Relaxed structures from a DFT study of the reaction Si2Cl6* → 2 SiCl3* on Co/Si-terminated CoSi(100) precovered with 6.8 Cl per nm²

They can include metastable forms and reference structures, such as a clean host or a free molecule. Learned potentials proposed many of the starting structures, and made any amorphous part.

A slab (Cl8Co48Si48), relaxed in rev-vdW-DF2 with the first 48 atoms held:
104
Lattice="12.4992 0 0 -3.1248 9.3744 0 0 0 25" pbc="T T F"
Co 0 2.219 6
Co 6.25 2.219 6
Co 3.125 5.344 6
Co 9.374 5.344 6
Co 0 8.469 6
Co 6.25 8.469 6
Si 0.983 0 6.055
Si 7.232 0 6.055
Si 4.107 3.125 6.055
Si 10.357 3.125 6.055
Si 0.983 6.25 6.055
Si 7.232 6.25 6.055
Si 4.687 0.58 6.874
Si 10.937 0.58 6.874
Co 2.468 1.562 6.929
Co 8.718 1.562 6.929
Si 1.562 3.704 6.874
Si 7.812 3.704 6.874
Co -0.657 4.687 6.929
Co 5.593 4.687 6.929
Si -1.562 6.829 6.874
Si 4.687 6.829 6.874
Co 2.468 7.812 6.929
Co 8.718 7.812 6.929
Co 4.687 2.468 8.21
Co 10.937 2.468 8.21
Co 1.562 5.593 8.21
Co 7.812 5.593 8.21
Co -1.562 8.718 8.21
Co 4.687 8.718 8.21
Si 0.58 1.562 8.264
Si 6.829 1.562 8.264
Si 3.704 4.687 8.264
Si 9.954 4.687 8.264
Si 0.58 7.812 8.264
Si 6.829 7.812 8.264
Co 5.344 0 9.139
Co 11.594 0 9.139
Si 3.125 0.983 9.084
Si 9.374 0.983 9.084
Co 2.219 3.125 9.139
Co 8.469 3.125 9.139
Si 0 4.107 9.084
Si 6.25 4.107 9.084
Co -0.906 6.25 9.139
Co 5.344 6.25 9.139
Si 3.125 7.232 9.084
Si 9.374 7.232 9.084
Co -0.011 2.224 10.449
Co 6.272 2.227 10.422
Co 3.147 5.335 10.408
Co 9.389 5.33 10.421
Co 0.016 8.475 10.408
Co 6.273 8.473 10.41
Si 0.978 0.006 10.476
Si 7.239 0.009 10.466
Si 4.12 3.119 10.482
Si 10.355 3.094 10.549
Si 0.992 6.238 10.462
Si 7.242 6.235 10.463
Si 4.708 0.568 11.316
Si 10.934 0.583 11.348
Co 2.491 1.554 11.318
Si 1.574 3.677 11.323
Co 5.603 4.674 11.326
Si -1.539 6.811 11.293
Si 4.697 6.789 11.298
Co 2.467 7.78 11.314
Co 8.736 7.766 11.314
Co 8.749 1.529 11.366
Si 7.83 3.652 11.368
Co -0.648 4.667 11.355
Co 4.672 8.678 12.52
Co 4.752 2.506 12.609
Co 1.633 5.601 12.551
Co 7.835 5.601 12.568
Co -1.538 8.715 12.554
Si 9.935 4.745 12.738
Si 0.572 7.781 12.738
Si 6.793 7.762 12.723
Si 0.605 1.489 12.792
Si 6.856 1.515 12.785
Co 11.023 2.518 12.8
Si 3.723 4.642 12.822
Co 2.181 9.307 13.447
Co 8.451 9.265 13.394
Si 3.219 0.907 13.473
Co 2.251 2.99 13.488
Si 6.312 4.066 13.54
Co 5.342 6.131 13.526
Co -0.88 6.163 13.507
Si 3.215 7.14 13.522
Si 9.489 7.161 13.535
Co 8.518 3.031 13.589
Si 0.173 4.132 13.575
Si 9.384 0.701 13.673
Cl 10.421 3.079 14.978
Cl 7.128 3.336 15.438
Cl 2.484 8.012 15.393
Cl 8.765 8.008 15.406
Cl 1.246 3.477 15.46
Cl 8.834 0.32 15.672
Cl 5.391 6.208 15.678
Cl -0.725 6.402 15.651
